crystal & case & method & remark & energy change on moving the solute from a substitutional site in bulk Ru to the segregation site [eV] \\
\hline
Sc solute at the (10-11)[1-210] symmetrical tilt grain boundary in hcp Ru & replacing ruthenium 2.3 Å from the grain-boundary plane, one solute atom for every 0.66 nm² & r²SCAN & this method missed its lab check & -0.25 \\